[BEEF-vdW] Ta4Co7Ag in R-3m, neutral Ta vacancy (next to 3 Ag, 9 Co and 4 Ta), 36-atom cell: density of states within about 0.4 eV of the Fermi energy = 1.421 states/eV per atom, electron spin polarization in an energy window around E_F = -18.35 %, total spin moment per cell = 12.01 Bohr magnetons, largest atomic spin magnetic moment = 0.925 Bohr magnetons
[hybrid DFT (HSE06)] orthorhombic ordered Mg1.5Cd0.5SnO4 in Imm2, neutral cadmium-on-tin antisite (Cd_Sn), 28-atom host supercell: calculated largest spacing between adjacent energy levels near the Fermi level = 1.947 eV, calculated gap between the highest occupied and lowest unoccupied levels = 0.277 eV, total spin moment per cell = 1.999 Bohr magnetons, largest atomic spin magnetic moment = 0.332 Bohr magnetons
[DFT (PBEsol)] orthorhombic CrIn2Se4 in Imma, neutral indium-on-chromium antisite (In_Cr), 28-atom host supercell: density of states within about 0.4 eV of the Fermi energy = 0.329 states/eV per atom, electron spin polarization in an energy window around E_F = -13.90 %, total spin moment per cell = 9.441 Bohr magnetons, largest atomic spin magnetic moment = 3.064 Bohr magnetons
[N12] tetragonal KVH2Cl2 in P4/mmm: density of states within about 0.4 eV of the Fermi energy = 0.542 states/eV per atom, electron spin polarization in an energy window around E_F = 99.92 %, largest atomic spin magnetic moment = 1.818 Bohr magnetons
[MS-PBEl] hexagonal Mg3PtAl3Ge2 in P-62m, silicon on the germanium site (Si_Ge), 1 of 6 replaced (remark: doubtful: it includes the strain energy of another functional's geometry): energy of substitution = 0.29 eV
[DD-PBE0] In3Al3P4As2 in P3m1, neutral P vacancy (site 2 of 4), 36-atom cell (remark: doubtful: a hybrid seldom loses a moment, so this one has probably kept a false state from its start): calculated largest spacing between adjacent energy levels near the Fermi level = 0.504 eV, calculated gap between the highest occupied and lowest unoccupied levels = 0.000 eV, total spin moment per cell = 0.000 Bohr magnetons, largest atomic spin magnetic moment = 0.000 Bohr magnetons
[DFT (r2SCAN)] Hf3Pt4Si4 in C2/m, Ga substituting for Si (next to 3 Hf and 6 Pt), 1 in 12: density of states within about 0.4 eV of the Fermi energy = 0.308 states/eV per atom
[evGW@r2SCAN] BaLa2O4 in Fd-3m: calculated largest spacing between adjacent energy levels near the Fermi level = 5.228 eV, calculated gap between the highest occupied and lowest unoccupied levels = 5.228 eV
[DFT (r2SCAN)] triclinic Ge2SnSi3C6 in P1: hole eff. mass (directional harmonic avg.) = 0.366 m0
[HISS] V2MoSe6 in C2/m: calculated E_g = 0.00 eV
[DFT (PBEsol)] monoclinic ZrPt4S5Se5 in Cm, atomically thin sheet, 2-layer (remark: doubtful): conduction band minimum below the vacuum level = 4.99 eV
[HISS] orthorhombic TiS3 in Cmcm, atomically thin sheet, 1L: conduction band minimum below the vacuum level = 4.60 eV
[hybrid DFT (HSE06)] In2AlSb3 in Cm, (010) surface, 8.6 Å film: calculated E_g = 0.00 eV
[DFT (r2SCAN)] cubic HfVF6 in Fm-3m, titanium on the vanadium site (Ti_V), 1 of 4 replaced (remark: doubtful: the cell's symmetry or starting geometry may have kept it from a lower structure): calculated gap between the highest occupied and lowest unoccupied levels = 0.000 eV
[DFT (PBEsol)] rhombohedral KInSbH in R3m, (11-20) surface, film thickness 9.1 Å: calculated E_g = 1.08 eV
[r2SCAN+SOC] hexagonal Sc4GaC2Sb in P-6m2, neutral missing carbon atom (v_C), 32-site supercell, all Δμ = 0 relative to the elemental phases (remark: doubtful: it includes the strain energy of another functional's geometry): formation energy = 2.01 eV